DFT results

## Si vacancy with added 3 H near the interface of SiO2 on 4H-SiC(11-20), distance 2.3 Å from interface 1 into 4H-SiC
TASK results
remark: one site in one model; the same calculation in HSE06 missed its lab check
Fermi level above the 4H-SiC VBM at which charge states 0 and -1 have equal formation energy: 1.13 eV